Calculated properties

r2SCAN predicts that Ca2Pd2O5 (R-3m) has a magnetic moment per atom of 0.0 μB per atom.
r2SCAN+rVV10 predicts that Mn2Sc2Se5 (Cm) has a magnetic moment per atom of 0.1 μB per atom.
r2SCAN predicts that WNF (Pnma) (remark: the magnetic order is undecided) has a magnetic moment per atom of 0.2 μB per atom.
r2SCAN gives antiperovskite Lu3InN (Pm-3m) a magnetic moment per atom of 0.0 μB per atom.